Si(111), with one H on each top Si atom, etch step (*Si)3SiF + HF(g) → (*Si)2SiF2 + *SiH (HF breaking the Si-Si back bond), 1.15 nm² cell / r2SCAN+rVV10 / length of the new Si-F bond in the product 1.61 Å / length of the new Si-H bond in the product 1.50 Å
amorphous SiO2 with 4.1 F per nm², etch step (*O)2SiF2 + F(g) → (*O)SiF3 + *O• (F• breaking the Si-O back bond, from the Si side), at a site where one Si atom starts bonded to F at 1.56, F at 1.58, O at 1.60, O at 1.61 Å, 1.45 nm² cell / r2SCAN+rVV10 (remark: one patch of a glass that a learned potential made; one site of one small amorphous model; the surface is metastable, as it has a lower form) / length of the new Si-F bond in the product 1.56 Å